* Ti₄Mo₂Si₅ (C2/c), antimony replacing silicon (next to 4 Mo, 3 Si and 3 Ti), 1 in 20: r2SCAN+SOC density of electronic states g(E) within roughly 0.4 eV on either side of the Fermi level 0.470 states/eV per atom
* WSnS2Se2 (P-6m2), Pb substituting for Sn, 1 in 4: HSE06+D3(BJ) density of electronic states g(E) within roughly 0.4 eV on either side of the Fermi level 0.241 states/eV per atom